DFT results

* BCl$_3$ on the siloxane-terminated α-quartz SiO$_2$(0001) surface, coverage 0.70 × 10¹⁴ cm⁻², molecular state: rev-vdW-DF2//r2SCAN+rVV10 (remark: not checked against measurements) adsorption energy (negative if bound) -0.29 eV